{"compound": "Ru on Al's site in a stack of amorphous Al2O3 between Ru(0001) electrodes", "system": "d = 2.0 Å from the electrode's outermost plane, interface 1, 3 O + 2 Ru coordination, 10.5×10¹³ cm^-2", "method": "DFT (r2SCAN)", "remark": "one site in one model; only its sign was checked against measurements", "shift in electron barrier height (positive if the EWF increases) [eV]": 0.45}
{"compound": "one Al atom filling a single Ir vacancy 0.6 Å beneath the Si-terminated (011) facet of IrSi", "system": "c > a > b cell setting, Al does not stay on the site when relaxed", "method": "rev-vdW-DF2", "remark": "this method missed its lab check on pure metals", "energy to replace one iridium atom with aluminum using the elemental solids as reservoirs [eV]": 0.30}